{"formula": "CaAlSiO4F", "sg": "C2/c", "case": "Ti on Al's site", "xc": "r2SCAN with HSE06 band edges", "charge-state transition level (-/2-) under the CBM [eV]": 0.14}
{"formula": "SrAuAl₆", "sg": "P4/mmm", "case": "197Au Mössbauer effect", "xc": "r²SCAN", "quadrupole splitting (QS) at the Au site [mm/s]": 0.28, "principal EFG component Vzz at the Au site [×10²¹ V/m²]": 2.66, "EFG asymmetry (Au)": 0.00}
{"formula": "ScTiSbO₆", "sg": "P3̄1c", "case": "niobium at the titanium position, in the growth that favours it most", "xc": "r2SCAN with HSE06 band edges", "defect formation energy of the +1 charge state for EF at the valence band edge [eV]": -2.27, "defect formation energy of the 0 charge state for EF at the valence band edge [eV]": 1.54, "defect formation energy of the -1 charge state for EF at the valence band edge [eV]": 5.58}
{"formula": "Ba₄AuO", "sg": "I4₁/a", "xc": "r²SCAN", "ωp [eV]": 0.69, "rms Fermi velocity ⟨v_F²⟩^(1/2) [×10⁵ m/s]": 1.30, "interconnect figure of merit ρλ [×10⁻¹⁶ Ω m²]": 147, "min. plasma freq. [eV]": 0.63, "largest principal plasma frequency [eV]": 0.72, "resistivity–mean free path product along the best axis [×10⁻¹⁶ Ω m²]": 138}
{"formula": "Sc₂PtZn₃", "sg": "Fmmm", "xc": "r²SCAN", "principal EFG component Vzz at the Pt site [×10²¹ V/m²]": 39.8, "EFG asymmetry (Pt)": 0.05}
{"formula": "PdRuF6", "sg": "R-3", "xc": "r²SCAN", "rms vibrational amplitude of palladium along a single axis at T = 0 K [Å]": 0.038, "rms vibrational amplitude of ruthenium along a single axis at T = 0 K [Å]": 0.035, "rms vibrational amplitude of fluorine along a single axis at T = 0 K [Å]": 0.064}
{"formula": "FePd₅Au₆", "sg": "Immm", "xc": "r2SCAN + SOC", "m_orb(Fe) for M ∥ a [Bohr magnetons]": 0.006, "μ_orb of Fe (spins ∥ b) [Bohr magnetons]": 0.052}
{"formula": "Sc₂NiIr₃", "sg": "R3̄m", "xc": "r²SCAN", "principal EFG component Vzz at the Ir site [×10²¹ V/m²]": -24.8, "EFG asymmetry (Ir)": 0.57, "Ir NQCC (absolute value) [MHz]": 490, "frequency of the uppermost Ir NQR line [MHz]": 258}